First-principles data

With PET-MAD-S 1.6 (machine-learned potential), we obtain for neutral V_Ru in Al2 Rh1 Ru1 (space group P4/mmm) (32-atom supercell, referenced to the pure elements) an E_f of 1.63 eV. With BLYP, we obtain for a neutral F interstitial in Ga5AlP3As3 (space group Pm) (24-atom cell, from the pure elements) (remark: doubtful: it includes the strain energy of another functional's geometry) an E_f of -1.68 eV. Calculations on a neutral Ta-on-Nb antisite (site 1 of 2) in Ta2Nb4C3 (space group C2/m) (27-atom cell, from the pure elements) with SevenNet-0 (machine-learned potential) yield an E_f of -0.15 eV. With DFT (PBEsol), we obtain for neutral V_Au in maldonite (Au₂Bi) (supercell size: 24 atoms, chemical potential limit: Bi-rich) (remark: doubtful) an E_f of 0.74 eV.